Crystal & Symmetry & Functional & Remark & Result \\
\hline
Nb2TaSr4LiO12 & I4/mmm & vdW-DF-C09 & doubtful: it includes the strain energy of another functional's geometry & E_f -3.3 eV atom⁻¹ \\
Ru5WSi4 & P4/mmm & DFT (PBEsol) & - & volume 13 Å^3/atom \\